compound; symmetry; case; functional; remark; result
wurtzite-structure AlN containing 8.33 at.% zinc and 8.33 at.% hafnium relative to total cations; -; (0001) film, in-plane biaxial strain +2%, a single quasi-random Al40Zn4Hf4N48 configuration, best (lowest) unconstrained path found for reversing P in 48 f.u.; HSE06 on r2SCAN+rVV10 geometries; not checked against measurements; activation barrier for ferroelectric switching 69.7 meV per formula unit
non-crystalline In–Ga–Zn oxide with [In]:[Ga]:[Zn] = 1:4:1; -; "Ga atom (bonded to 5 O; 2.90 Å from the defect) at an O vacancy holding one H (charge -1; as H on metal; the missing O was bonded to 2 Ga and 1 Zn; nearest metals Zn at 1.6 Å, Ga at 1.7 Å, Ga at 1.9 Å, Ga at 3.2 Å and Ga at 3.2 Å)"; HSE06 on r2SCAN geometries; "such values missed their lab check; a learned potential made the glass; metals trap two of the electrons, and in HSE06 such forms are almost never as stable as charge +1"; gallium-71 quadrupolar coupling C_Q 13.9 MHz
(001)-oriented polar orthorhombic Hf0.5Zr0.5O2 (space group Pca2_1) between short-circuited titanium-terminated TiN(111) electrodes; -; 8 cation planes thick, ordered alloy, rock-salt TiN strained to fit the film, abrupt single-domain model, polarization counted from cubic fluorite, polarized from bottom to top, with one added H atom between cation planes 7 and 8 from the bottom, one per 79 Å², neutral cell; r2SCAN+rVV10; "not checked against measurements; the film became distorted at an interface"; "dNN(H–Zr) for the added H, after relaxation 1.97 Å; dNN(H–O) for the added H, after relaxation 2.18 Å; dNN(H–Hf) for the added H, after relaxation 1.96 Å"
inward transport of C at the Al-terminated γ-TiAl(110) surface; -; indices of the four-atom cell, 1.5 C atoms/nm², from its most stable site on the surface to that up to 2.15 Å deep; r2SCAN+rVV10 on rescaled rev-vdW-DF2 geometries; "not checked against measurements; the slab may have a lower magnetic state"; overall energy barrier without zero-point correction 1.49 eV
ZnO(10-10) (wurtzite), fluorinated, 11.9 F per square nanometre; -; "surface Zn atom (bonded to 2 O and 2 F, and to O of the adsorbate; 1.0 Å below the adsorbate-free surface's top heavy atom) beside intact adsorbed RuO4, adsorption density 0.75 nm⁻²"; PBEsol ΔSCF on r2SCAN+rVV10 geometries; "its lab check passed, but had no case like this; the surface is metastable, as it has a lower form"; ΔEB(Zn 2p3/2) relative to the substrate line 0.11 eV
non-crystalline In–Ga–Zn oxide with [In]:[Ga]:[Zn] = 1:1:2; -; "Zn atom (bonded to 5 O; 3.57 Å from the defect) at interstitial H (charge -1; as H on metal; nearest metals Zn at 1.8 Å, Zn at 1.8 Å, Zn at 2.5 Å, Zn at 2.7 Å and In at 3.0 Å)"; DFT (r2SCAN); "not checked against measurements; a learned potential made the glass; usually not the lowest form at this charge; without the cell's charged background, about 0.2 eV higher per unit of positive charge; with the core hole its sign may differ"; "initial-state contribution to the Zn 1s binding energy shift from the average over Zn atoms in the defect-free film -0.10 eV; initial-state Zn 1s core-level binding energy shift relative to the same atom in the defect-free structure -0.10 eV"
amorphous oxide of Ga and Zn in the atomic ratio 2:1; -; O atom (neighbours Ga at 1.80 Å (which has 4 O), Zn at 1.91 Å (4 O), Ga at 1.99 Å (5 O)), undefected host, quenched structure no. 3, broadening width 1 eV, energies corrected to reproduce the experimental peak in ZnO; r2SCAN with a full core hole; "such values missed their lab check; a learned potential made the glass"; "leading-edge position of the O K-edge XAS at σ_abs = 0.25 Mb 532.02 eV; O K-edge absorption centroid position in the 528–548 eV window 538.94 eV; O K-edge XANES peak energy (peak 1 of 4) 534.1 eV; O K-edge XAS peak position (peak 2 of 4) 536.5 eV; O K-edge absorption peak energy (3rd of 4 peaks) 539.6 eV; O K-edge XAS peak position (4th of 4 peaks) 543.9 eV"
cubic Zn4SeS3; P-43m, cubic; Cl interstitial defect, alloy with an ordered atomic arrangement; G0W0 from r2SCAN + r2SCAN relaxation energies; "a lower state may be missing; the guest may have taken a host atom's site; the host's gap may be too narrow; not converged with the cell's size; not checked against measurements"; transition level ε(+/−) measured from the VBM 1.69 eV
hexagonal MoP (molybdenum phosphide); P-6m2, hexagonal; (11-20) face, WC-type, 16.2 Å thick, relaxed p(1×1) cell, d(cut) = 1.62 Å, Mo-P mixed outer layer on both sides; DFT (r2SCAN); "r2SCAN probably overstates the clean faces' magnetism; may depend on the slab's thickness"; WF 4.5 eV
GaP; F-43m; In on Ga's site at the P core of the 30° Shockley partial, Burgers vector 1/6⟨112⟩, line along ⟨110⟩, glide plane (111), core structure: glide set, with its core atoms paired along the line, one defect per 15.4 Å of line; dielectric-dependent r2SCAN hybrid on r2SCAN geometries; the same calculation in r2SCAN missed its lab check in Si; binding energy to the dislocation in charge state 0 (positive = attractive) 0.27 eV
tungsten vacancy close to the a-Al2O3/ML-WSe2 interface; -; 3.2 Å deep in single-layer WSe2 (interface 2), Se-coordinated site, CN = 6; r2SCAN+rVV10; "one site in one model; the same calculation in HSE06 missed its lab check"; effective correlation energy U (negative for negative-U behavior), charge state +1 0.34 eV
monoclinic Ga2O3; -; defect pair of Ga-site Fe and Ga-site Zn, charge -1, spin 5/2, on the Ga site with 4 O at a mean 1.84 Å and the Ga site with 6 O at a mean 2.00 Å, about C1 symmetry, nucleus: Fe with 6 O at 1.88 to 2.17 Å, part of the defect and with the most spin; hybrid DFT (HSE06); -; "N↑ − N↓ in the atom's Voronoi cell 4.287 electrons; s-orbital spin population in the atom's PAW sphere 0.014 electrons; PAW-sphere p spin population of the atom 0.025 electrons; Nd↑ − Nd↓ in the atom's PAW sphere 4.208 electrons"
alpha-cristobalite SiO2 (101) surface carrying 4.9 × 10¹⁴ single silanols/cm²; -; "gain peak (mostly the O-H stretch of hydrogen-bonded OH bonded to Si; the lower in wavenumber of 2 such) in the infrared difference spectrum (after less before, reacting groups only, field normal to the surface, 20 cm-1 line width) of the step O-Hf(C5H5)(NMe2)2* → O-HfH(C5H5)(NMe2)* + MeN=CH2 (earlier: HfCp(NMe2)3 binds at O-H and loses NMe2 as HNMe2), in-plane cell area of 1.6 nm²"; r2SCAN+rVV10; "such values missed their lab check in r2SCAN+rVV10; the product may have lower forms"; harmonic frequency 3459 1/cm
zinc-blende BP; F-43m, cubic; Au interstitial defect; DFT (r2SCAN); -; "distance between Au and its nearest neighbor B in the +1 charge state 2.01 Å; distance between Au and its nearest neighbor B in the 0 charge state 2.02 Å; distance between Au and its nearest neighbor B in the -1 charge state 1.95 Å"
O vacancy close to the GaN(0001)/Al2SiO5 interface; -; 3.0 Å into the amorphous Al2SiO5 from interface 1, the Ga face, (0001), of GaN against Al2SiO5, total charge 0, reaction: the O vacancy + H2 → 2 H on its cations; r2SCAN + harmonic transition-state theory; "one path at one site in one model; may include a change elsewhere in the stack; only H's modes are counted; no tunnelling; not checked against measurements"; "KIE (kH/kD) of the forward reaction at 125 °C 1.8; KIE (kH/kD) of the forward reaction at 400 °C 1.9; hydrogen/deuterium rate ratio of the back reaction at 125 °C 1.8; hydrogen/deuterium rate ratio of the back reaction at 400 °C 1.6"
hexagonal ZrB2 (zirconium boride); P6/mmm, hexagonal; Li interstitial defect; DFT (r2SCAN); -; "Li Bader charge 0.76 e; local magnetic moment on Li 0 Bohr magnetons; Ω_rel 9.3 Å³; minimum Li-B distance 1.89 Å; minimum Li-Zr distance 2.05 Å"
amorphous Nb2O5; -; reaction Nb-O + HF → Nb-F + H-O of one molecule with one Nb-O bond, at one 1.9 Å bond picked as typical, with the attacked Nb bonded to 6 O, and the leaving O to 3 Nb at angles of 106° and 131° to the bond, with the molecule beside it, before it reacts; r2SCAN+rVV10; "a learned potential made the glass; other bonds change too"; "Nb···O separation of the attacked centre and the leaving atom 1.94 Å; r(Nb_attacked–F_molecule) 3.48 Å; d(F_molecule–H_transferred) 0.97 Å; internuclear distance r from the migrating H to the leaving-group O 1.65 Å"
CHCHCHCHC* → CHCHC* + C2H2* on the Si-terminated ZrSi2(021) surface (c < a < b); -; -; harmonic transition-state theory on rev-vdW-DF2; this method missed its lab check on barriers; "log10 of the rate constant of the forward reaction in s⁻¹ at 200 °C 5.6; log10 of the rate constant of the forward reaction in s⁻¹ at 300 °C 6.8; log10 of the rate constant of the forward reaction in s⁻¹ at 400 °C 7.6; log10(k_rev/s⁻¹) at 300 °C, per site at unit coverages 2.1"
amorphous oxide of In and Zn in the atomic ratio 1:5; -; "O atom (neighbours Zn at 2.00 Å (which has 5 O), Zn at 2.01 Å (4 O), Zn at 2.11 Å (5 O), Zn at 2.12 Å (4 O), In at 2.24 Å (6 O); 3.9 Å from the defect) at interstitial H (charge -1; as H on metal; nearest metals Zn at 1.6 Å, Zn at 1.7 Å, Zn at 2.9 Å, Zn at 3.2 Å and Zn at 3.2 Å)"; LAK ΔSCF on r2SCAN geometries; "not checked against measurements; a learned potential made the glass; usually not the lowest form at this charge; includes a lasting rearrangement of the glass; without the cell's charged background, about 0.2 eV higher per unit of positive charge"; O 1s XPS binding energy shift vs. the mean over O atoms in the defect-free film -0.17 eV
non-crystalline In–Ga–Zn oxide with [In]:[Ga]:[Zn] = 1:2:1; -; "Ga atom (neighbours O at 1.81, 1.87, 1.87 and 1.93 Å; nearest metal Zn at 2.99 Å), defect-free quenched configuration #7"; r2SCAN ΔSCF; "not checked against measurements; a learned potential made the glass"; Ga 2p XPS binding energy shift vs. the mean over Ga atoms in the defect-free film 0.24 eV
CH2 adsorbed on Mo(110) precovered with 10.7 F per nm²; -; 1.12 nm² cell; r2SCAN+rVV10//rev-vdW-DF2; "the same calculation in rev-vdW-DF2 missed its lab check on clean surfaces; the layer rearranges into a higher form than its reference, and a lower one may exist; the layer has a lower arrangement that the search missed"; "reaction energy of formation from gaseous CH4 and gaseous H2 0.36 eV; ΔE_ads relative to the clean surface (positive = weaker adsorption) 0.16 eV"
IrCl(CO)3* on O-precovered Ir(111), 7.8 O nm⁻²; -; in-plane cell area 1.03 nm²; rev-vdW-DF2; -; "adsorbate net charge from Bader charge analysis 0.02 e; work function shift upon adsorption -0.31 eV; maximum harmonic vibrational wavenumber of the adsorbate 2077 1/cm"
clean monoclinic HfO2(-111) slab; -; "Cl atom (in Cl4Nb; bonded to Nb, and to Hf of the surface; one of 3 alike) of reacted NbCl5 (split into Cl4Nb (on Hf and O) and Cl (on Hf)), adsorption density 0.76 nm⁻²"; r2SCAN ΔSCF on r2SCAN+rVV10 geometries; "its lab check passed, but had no case like this; other products may be lower"; binding energy Eb of the chlorine 2p3/2 level with respect to the vacuum level of the surface without adsorbates (calibrated to one measured line) 203.92 eV
the aqueous equilibrium [Hf(OH)2(H2O)6]²⁺ + C3H6O3 ⇌ [Hf(C3H4O3)(H2O)6]²⁺ + 2 H2O; -; ligand, in any protonation state: L-lactate; LC-ωPBE-D3(BJ)/SMD//B3LYP-D4 with no outer waters; not checked against measurements, and ωB97M-V/SMD's mean absolute error on binding constants is 9.3 log units; log K value for the reaction at 25 °C 7.3
tetragonal WSi2 (tungsten silicide); I4/mmm, tetragonal; vacancy-mediated migration of Rh, Si-substitutional, in a pair with V_Si, rich limits at Δμi = 0 or zero vacancy formation energy, whichever is reached first, without other compounds; RPBE on r2SCAN geometries; "the same calculation in r2SCAN missed its lab check; may not be converged with the cell's size; an upper bound; diffusion in real samples may be far faster"; "diffusion activation energy at the equilibrium vacancy concentration under W-rich conditions 1.86 eV; diffusion activation energy at the equilibrium vacancy concentration under Si-rich conditions 2.31 eV"
cubic Al4Sb3As; P-43m, cubic; H interstitial defect, alloy with an ordered atomic arrangement; r2SCAN+rVV10 with HSE06 band edges; a lower state may be missing; "most positive thermodynamically stable charge state 1 e; minimum stable charge q_min -1 e"
a free-standing (010) film of 6 cation layers cut from monoclinic (P21/c) ZrO2; -; with 2 H2O taken up on each face per 27 Å² cell; r2SCAN+rVV10; "not checked against measurements; sensitive to the arrangement of H"; "magnitude of the vacuum-level offset between the two faces 0.00 eV; ionization energy shift with respect to the bare film (referenced to the bulk band edge, average of both faces) -2.01 eV"
a single Ga adatom on Cu(111); -; -; r2SCAN+rVV10; this method missed its lab check on metal adatoms; E_ads (vs. isolated atom, negative = bound) -3.016 eV
amorphous In-Zn oxide (In:Zn = 1:3); -; "O atom (bonded to 3 In and 1 Zn; 3.76 Å from the defect) at interstitial H (charge -1; as H on metal; nearest metals Zn at 1.7 Å, In at 1.9 Å, Zn at 2.2 Å, In at 2.5 Å and Zn at 2.9 Å)"; LAK on r2SCAN geometries; "such values missed their lab check; a learned potential made the glass; usually not the lowest form at this charge"; ¹⁷O NMR quadrupolar coupling parameter C_Q 2.13 MHz
gaseous Ca(C5Me5)2(thf)2; -; from a hypothetical C2/c polymorph, 4 formula units per primitive cell, isotypic with the Sr analogue; rev-vdW-DF2; -; "dipole moment μ 7.25 D; d_avg(Ca–O) 2.494 Å; d_avg(Ca–C) 2.704 Å"
amorphous oxide of Ga and Zn in the atomic ratio 5:1; -; O atom (bonded to 2 Ga and 1 Zn at 1.83 to 1.91 Å) (the lower in coupling of 2 such), defect-free quenched configuration #6; HSE06 on r2SCAN geometries; "such values missed their lab check; a learned potential made the glass"; ¹⁷O NMR quadrupolar coupling parameter C_Q 5.08 MHz
zirconium impurity at the (20-21)[1-210] symmetric tilt boundary in hexagonal close-packed ruthenium; -; Ru substitutional site, 3.5 Å off the boundary plane, 1 solute/0.72 nm²; DFT (r2SCAN); this method missed its lab check; E_seg vs. substitutional solute in bulk Ru (E_seg < 0: segregation favored) 0.04 eV